Computed values

crystal	space group	functional	calcium 3d density of states at the Fermi energy per eV per calcium atom	rhodium 4d density of states at the Fermi energy per eV per rhodium atom	zinc 3d density of states at the Fermi energy per eV per zinc atom
orthorhombic Zn₃Rh₂Ca₃	#62	r2SCAN	0.39	0.38	0.010